Cu2HgGeS3Se in Cm; r2SCAN; lattice constant a: 7.895 Å; length of lattice vector b: 7.879 Å; lattice parameter c: 6.594 Å; density: 5.775 g/cm³; average nearest-neighbor distance ⟨dNN⟩: 2.320 Å; conventional unit cell angle β: 126.2 deg
Na2CdHfSe2Te2 in Fmm2; r2SCAN; wavenumber of the lowest-lying optical phonon at the Brillouin zone centre (negative if imaginary): 36.07 cm⁻¹
TaTi3Mo4 in Pmm2; PET-OMAD-S (machine-learned potential) (remark: doubtful: the cell is unstable against strain in DFT); Voigt–Reuss–Hill shear modulus: 52.02 GPa; polycrystalline Young's modulus (Hill): 142.8 GPa; ν_VRH: 0.372; longitudinal sound velocity vl (polycrystalline): 5.257 km s⁻¹; transverse sound velocity vt of the polycrystalline aggregate: 2.374 km s⁻¹; Debye temperature from elastic constants: 316.8 K
Cu2InGaTe4 in I-42m; r2SCAN; volume per atom: 28.8 Å3/atom
YAgS2 in P-3m1, in the YAgSe2 lattice; r2SCAN (remark: without LO-TO splitting); maximum zone-center phonon frequency (no LO-TO splitting): 247 cm⁻¹
HfTa2Nb2 in C2/m, in the TiTa2Nb2 lattice; LDA; DOS near EF (about ±0.2 eV): 1.452 states/eV per atom
LiGaS2 in I-42d; PBEsol; electron band mass: 0.33 m0
RhAg5 in P4/mmm; PBEsol; B0: 137 GPa
TaSnPtS6 in Cm; r2SCAN+rVV10 (remark: without LO-TO splitting); maximum zone-center phonon frequency (no LO-TO splitting): 346 cm⁻¹
PtRhAl2 in I4/mmm; r2SCAN; DOS near EF (about ±0.2 eV): 0.245 states/eV per atom; average Fermi velocity: 9.259 10⁵ m/s; direction-averaged Drude plasma frequency: 6.929 eV; in-plane Drude plasma frequency: 5.389 eV; bare c-axis plasma frequency ωp,c: 9.271 eV; (ρλ)_avg over directions: 11.26 10⁻¹⁶ Ω m²
β-SrBr2 in Fm-3m; BEEF-vdW; wavenumber of the lowest-lying optical phonon at the Brillouin zone centre (negative if imaginary): 92.00 cm⁻¹
Sc3AuGa3Si2 in P-62m; PBEsol; volume per atom: 17.0 Å3/atom